When substitutional Sb on the Pt site (next to 3 Pt and 3 Te) in Pt2Te3 (R-3m) (1/16 substitution) is calculated with HSE06+D3(BJ), the near-Fermi-level density of states (DOS, window half-width ≈ 0.4 eV) is 0.273 states/eV per atom.

When HfTi2Pt2NiAl3 (Amm2) is calculated with DFT-r2SCAN, the Θ_D (elastic) is 367.8 K.

We ran vdW-DF2 on the (110) surface of MgCN2 (I-42d) (12.6 Å film) (remark: doubtful: it includes the strain energy of another functional's geometry) and found that its surface formation energy is 0.60 J m-2.

When a neutral H interstitial in Zr2PdZn2 (P4/mbm) (30-atom cell, chemical potentials of the pure elements) is calculated with DFT-PBEsol, the formation energy E_f is -0.71 eV.

When BaSr3CaZn (I4/mmm) is calculated with PET-OMat-S (machine-learned potential), the B_0 is 14 GPa.

When the (11-20) surface plane of AgCu3Al3 (R3m) (5.5 Å thick) is calculated with DFT-PBEsol (remark: doubtful: the cells may differ in a second way, such as a distortion that only some of them made, so their differences needn't come from the stated change), the near-Fermi-level density of states (DOS, window half-width ≈ 0.2 eV) is 0.377 states/eV per atom.

We ran DFT-HSE06 on the (001) surface plane of CaCo4In6 (I-42m) (9.5 Å thick) and found that its calculated E_gap is 0.00 eV.

We ran DFT-HSE06 on substitutional Ag on the Pd site (site 1 of 4) in Pd9Al2Bi (P4/mmm) (1/36 substitution) and found that its near-Fermi-level density of states (DOS, window half-width ≈ 0.4 eV) is 0.376 states/eV per atom.

We ran rev-vdW-DF2 on the (110) surface of TaWMoSi6 (I4mm) (9.1 Å film) (remark: doubtful: it includes the strain energy of another functional's geometry) and found that its surface formation energy is 2.50 J m-2.

When the (11-20) surface plane of InGa3AsSb3 (R3m) (10.8 Å thick) is calculated with DFT (LDA), the electron affinity χ is 4.23 eV.

We ran SOGGA on substitutional Ge on the Al site (next to 10 Al and 3 Co) in Co2Al5 (P63/mmc) (1/20 substitution) and found that its energy of substitution is 0.51 eV.

When substitutional Pt on the Fe site in L12 FePd3 (1/8 substitution) is calculated with DFT-r2SCAN (remark: doubtful), the energy of substitution is 0.32 eV.

When substitutional Ge on the In site (14-fold site) in LaY2In3 (P4/mmm) (1/12 substitution) is calculated with DFT-r2SCAN, the near-Fermi-level density of states (DOS, window half-width ≈ 0.4 eV) is 0.622 states/eV per atom.

We ran BEEF-vdW on a neutral Nb-on-Ta antisite defect (site 1 of 2) in Ti4Ta3NbC8 (P-1) (32-atom cell, chemical potentials of the pure elements) (remark: doubtful: it includes the strain energy of another functional's geometry) and found that its formation energy E_f is 0.17 eV.

When the (110) surface plane of Ga (Cmcm) (10.5 Å thick) is calculated with DFT (LDA), the work function Φ is 4.22 eV. As measured, Ga (Cmce) has a work function of 4.32 eV (polycrystal, photoelectric effect).

We ran DFT-PBEsol on substitutional Se on the S site in Sc4InS2 (P21/m) (1/8 substitution) and found that its energy of substitution is 0.89 eV.

When the (100) surface plane of HfTi4MoN6 (C2/m) (13.6 Å thick) is calculated with DFT-PBEsol, the surface formation energy is 2.69 J m-2.

We ran r2SCAN-L on substitutional Bi on the As site (next to 3 Ga and 1 In) in ordered In0.5Ga0.5As (Pmm2) (1/12 substitution) (remark: doubtful: it includes the strain energy of another functional's geometry) and found that its energy of substitution is 0.99 eV.

When substitutional W on the Ti site (site 2 of 2) in Ta5Ti3C8 (C222) (1/6 substitution) is calculated with DFT-PBEsol, the near-Fermi-level density of states (DOS, window half-width ≈ 0.4 eV) is 0.311 states/eV per atom.

When a neutral Ti vacancy (site 2 of 2) in Ti4ZnInO2 (P-6m2) (32-atom cell, from the pure elements) is calculated with SevenNet-l3i5 (machine-learned potential), the formation energy E_f is 0.74 eV.

We ran DFT-r2SCAN on Nb3W6Ta2Mo (Immm) and found that its average nearest-neighbor distance around Ta (CN = 8) is 2.787 angstrom.

When a two-dimensional crystal of AlSCl (P3m1) (1-layer) is calculated with rev-vdW-DF2, the cleavage energy E_cl is 0.26 J m-2.

When the (010) surface plane of Y6PtZn5 (Cmmm) (22.3 Å thick) is calculated with r2SCAN+SOC (remark: doubtful: it includes the strain energy of another functional's geometry), the surface formation energy is 1.19 J m-2.

We ran PBEsol+DMFT on the (110) surface of CoNiCu3Al5 (P4mm) (4.1 Å film) and found that its maximum dynamically screened moment of a d shell in the paramagnetic state is 0.645 μB, its largest instantaneous d-shell magnetic moment is 1.446 μB and its quasiparticle mass enhancement 1/Z is 1.609.